Formula, Case, Method, Remark, Result
gas-phase dissociative ionization e⁻ + TaF5(py) → TaF4(py)⁺ + F + 2 e⁻, py: pyridine, r2SCAN-D4//ωB97X-D3(BJ), not checked against measurements, thermodynamic threshold (T = 0 K) 12.30 eV
2Si+1Ga-backed N dangling-bond trap near Si3N4 on polar-face GaN, "1.1 Å into the amorphous Si3N4 from interface 1, the Ga face, (0001), of GaN against Si3N4, total charge 0, reaction: N• + H2 → N-H + H", HSE06, "one path at one site in one model; the released atom ends up bonded, not free; an end point may not be fully relaxed; the path dips below its end; the products have a lower arrangement; not checked against measurements", total-energy change from initial to final state -1.05 eV
gaseous S(OEt), name: ethoxosulfur, ωB97M-V//ωB97X-D3(BJ), not checked against measurements, adiabatic electron affinity EA_ad 1.66 eV
Mo-O bond breaking by HF(aq) in MoO3 modeled as a MoO2(OH)-OMoO2OH cluster, "3 additional explicit water molecules, 1 M etchant, pathway in which the metal first binds the incoming group", LC-ωPBE-D3(BJ)/SMD//B3LYP-D4, "this method missed its lab check; the metal has fewer neighbors than in many solids, so may react far more easily than its film; the metal may hold too few waters; ωB97M-V's barriers on metals are below measured ones; forms with a further bridge, which can be much lower, were left out", "overall free-energy barrier ΔG‡ (25 °C, largest climb from the reactants or any earlier minimum) 61.6 kJ mol⁻¹; log10 of the per-bond transition state theory rate in s⁻¹ at 25 °C in 1 M etchant 2.0"